PBE+D3(BJ) gives MgI2 (P4/mmm) (remark: doubtful) a c-axis lattice parameter of 4.587 Å. GGA-PBEsol predicts that InCu7O4 (P2/m) (remark: doubtful) has a c-axis lattice parameter of 6.831 Å. GGA-PBEsol gives Ag1 Cu1 Sn2 (P3m1, no. 156) (remark: doubtful) a c-axis lattice parameter of 15.86 Å. GGA-PBEsol predicts that Hf1 O6 Pb1 Sr1 Ti1 (I-4, no. 82) (+2% biaxial strain in the (100) plane) has a c-axis lattice parameter of 8.223 Å, a calculated density of 7.849 g/cm^3, a mean nearest-neighbor separation of 2.078 Å, a distance from oxygen to the closest atom in its first coordination shell of 1.915 Å, a maximum first-shell O–neighbour separation r_max of 2.188 Å and a perpendicular strain ε⊥ along the (100) normal of -1.386 %. GGA-PBEsol predicts that Mn6AgZnN2 (P4/mmm) (+1.6% uniaxial strain along [100]) has a c-axis lattice parameter of 7.674 Å, a calculated density of 8.022 g/cm^3, a mean nearest-neighbor separation of 2.042 Å, a distance from manganese to the closest atom in its first coordination shell of 1.877 Å, a maximum first-shell Mn–neighbour separation r_max of 1.939 Å and a mean transverse normal strain of -0.456 %. GGA-PBEsol predicts that Cu4SbAs (P4mm) (+1% uniaxial strain along [100]) has a c-axis lattice parameter of 5.927 Å, a calculated density of 8.386 g/cm^3, a mean nearest-neighbor separation of 2.503 Å, a distance from arsenic to the closest atom in its first coordination shell of 2.520 Å, a maximum first-shell As–neighbour separation r_max of 2.746 Å and a mean transverse normal strain of -0.297 %. GGA-PBEsol gives Ba2 O6 Sn1 Ti1 (P4/mmm, no. 123) (-0.75% uniaxial strain along [100]) a c-axis lattice parameter of 8.113 Å, a calculated density of 6.684 g/cm^3, a mean nearest-neighbor separation of 2.162 Å, a distance from titanium to the closest atom in its first coordination shell of 1.950 Å, a maximum first-shell Ti–neighbour separation r_max of 2.038 Å and a mean transverse normal strain of 0.189 %. DFT-LDA predicts that CoNiSnSi (P4mm) (remark: doubtful) has a c-axis lattice parameter of 5.150 Å.